Simulation summary

| Compound | Symmetry | Method | CIE L* | CIE a* | b* value | C* |
|---|---|---|---|---|---|---|
| Ca2PdPt3Sn4 | P-4m2 | r²SCAN | 83 | -1 | 14 | 14 |
| Ag5BiPd6 | Cmmm | r²SCAN | 82 | -1 | 5 | 5 |